Computed values

## Fe2HfF8 (I-42m), (110) surface, 7.0 Å film
HSE06 results
nearest-neighbor distance averaged over all atoms: 1.994 Å
film thickness (nucleus to nucleus): 7.535 Å
minimum distance between any two atoms: 1.900 Å

## Sn3Ag2Au3 (P63/mcm, No. 193), (11-20) slab, 8.2 Å slab
PBEsol results
nearest-neighbor distance averaged over all atoms: 2.779 Å
film thickness (nucleus to nucleus): 7.107 Å
minimum distance between any two atoms: 2.676 Å

## AlNaPo2 (I4/mcm, No. 140), (1 0 1) slab, 5.3 Å slab
PBEsol results
nearest-neighbor distance averaged over all atoms: 2.876 Å
film thickness (nucleus to nucleus): 3.737 Å
minimum distance between any two atoms: 2.719 Å

## Ce2S3 (cerium(III) sulfide) (Pnma, No. 62), (0 1 0) slab, 7.9 Å slab
PBEsol results
nearest-neighbor distance averaged over all atoms: 2.691 Å
film thickness (nucleus to nucleus): 6.323 Å
minimum distance between any two atoms: 2.642 Å

## ZnHf2N (R-3m, No. 166), (11-20) slab, 9.6 Å slab
r2SCAN results
nearest-neighbor distance averaged over all atoms: 2.320 Å
film thickness (nucleus to nucleus): 7.963 Å
minimum distance between any two atoms: 2.070 Å

## Ag3AsS4 (Pmn21), (100) surface, 15.5 Å film
HSE06 results
nearest-neighbor distance averaged over all atoms: 2.306 Å
film thickness (nucleus to nucleus): 15.55 Å
minimum distance between any two atoms: 2.144 Å

## MoV2Ti, (110) slab, ca. 9 Å thick, outermost titanium exchanged for tantalum
PBEsol results
nearest-neighbor distance averaged over all atoms: 2.543 Å
geometric thickness (center to center of the outermost atoms): 6.569 Å
first-neighbor distance from a substitutional site to the film's host atoms: 2.649 Å

## Ru2TaTi3 (P4/mmm, No. 123), (1 1 0) slab, 8.6 Å slab
r2SCAN results
nearest-neighbor distance averaged over all atoms: 2.594 Å
film thickness (nucleus to nucleus): 6.571 Å
minimum distance between any two atoms: 2.524 Å

## Cu2BaSe2 (Pnma, No. 62), (0 0 1) slab, 16.0 Å slab
PBEsol results
nearest-neighbor distance averaged over all atoms: 2.549 Å
film thickness (nucleus to nucleus): 14.29 Å
minimum distance between any two atoms: 2.330 Å

## UAs2 (uranium diarsenide) (P4/nmm, No. 129), (1 0 0) slab, 3.9 Å slab
PBEsol results
nearest-neighbor distance averaged over all atoms: 2.732 Å
film thickness (nucleus to nucleus): 2.463 Å
minimum distance between any two atoms: 2.732 Å

## Ti3Ca2O8 (C2/m, No. 12), (1 1 0) slab, 15.7 Å slab
HSE06 results
nearest-neighbor distance averaged over all atoms: 1.936 Å
film thickness (nucleus to nucleus): 14.46 Å
minimum distance between any two atoms: 1.704 Å

## AuAsTe (Pca21, No. 29), two-dimensional structure, 2-layer
HSE06+D3 results
nearest-neighbor distance averaged over all atoms: 2.532 Å
geometric thickness (center to center of the outermost atoms): 13.82 Å
average interlayer spacing: 8.300 Å

## ordered Mg2Si0.25Sn0.75 (Pm-3m, No. 221), (1 1 1) slab, 3.8 Å slab
HSE06 results
nearest-neighbor distance averaged over all atoms: 2.771 Å
film thickness (nucleus to nucleus): 1.570 Å
minimum distance between any two atoms: 2.739 Å

## Y5GeTe4 (I4/m, No. 87), (0 0 1) slab, 9.0 Å slab
r2SCAN results
nearest-neighbor distance averaged over all atoms: 2.924 Å
film thickness (nucleus to nucleus): 6.514 Å
minimum distance between any two atoms: 2.742 Å

## Mn3Fe3Co (R3m), (11-20) surface, 4.9 Å film
PBEsol results
remark: not the ground state; doubtful
nearest-neighbor distance averaged over all atoms: 2.315 Å
film thickness (nucleus to nucleus): 3.890 Å
minimum distance between any two atoms: 2.238 Å

## SnLiRbF6 (P312, No. 149), (11-20) slab, 8.1 Å slab
r2SCAN results
nearest-neighbor distance averaged over all atoms: 1.973 Å
film thickness (nucleus to nucleus): 7.621 Å
minimum distance between any two atoms: 1.673 Å

## SrB2C2 (P4/mbm, No. 127), (1 0 0) slab, 13.5 Å slab
r2SCAN results
nearest-neighbor distance averaged over all atoms: 1.755 Å
film thickness (nucleus to nucleus): 12.43 Å
minimum distance between any two atoms: 1.427 Å

## Hf2Ni3CuAl2 (P3m1), (11-20) surface, 8.2 Å film
r2SCAN results
nearest-neighbor distance averaged over all atoms: 2.451 Å
film thickness (nucleus to nucleus): 6.222 Å
minimum distance between any two atoms: 2.344 Å

## GaIrRuCr, (110) slab, ca. 10 Å thick, outermost chromium exchanged for molybdenum
PBEsol results
nearest-neighbor distance averaged over all atoms: 2.541 Å
geometric thickness (center to center of the outermost atoms): 9.220 Å
first-neighbor distance from a substitutional site to the film's host atoms: 2.570 Å

## GaSc5Te4 (I4/m, No. 87), (1 0 0) slab, 9.1 Å slab
r2SCAN results
nearest-neighbor distance averaged over all atoms: 2.769 Å
film thickness (nucleus to nucleus): 8.722 Å
minimum distance between any two atoms: 2.679 Å

## TiCs2F4Cl2 (C2/m, No. 12), (0 1 0) slab, 6.9 Å slab
PBEsol results
nearest-neighbor distance averaged over all atoms: 2.253 Å
film thickness (nucleus to nucleus): 5.380 Å
minimum distance between any two atoms: 1.846 Å

## SrCu2Sn (P63/mmc), (10-10) surface, 7.6 Å film
PBEsol results
nearest-neighbor distance averaged over all atoms: 2.742 Å
film thickness (nucleus to nucleus): 6.134 Å
minimum distance between any two atoms: 2.557 Å

## AuY2Si2, (100) slab, approximately 10 Å thick, indexed in the ordered unit cell, with La on the outermost Y sites
PBEsol results
nearest-neighbor distance averaged over all atoms: 2.670 Å
geometric thickness (center to center of the outermost atoms): 9.324 Å
first-neighbor distance from a substitutional site to the film's host atoms: 3.038 Å

## ordered In0.2Al0.8P0.2As0.8 (Cm, No. 8), (0 1 0) slab, 6.1 Å slab
HSE06 results
nearest-neighbor distance averaged over all atoms: 2.420 Å
film thickness (nucleus to nucleus): 4.724 Å
minimum distance between any two atoms: 2.318 Å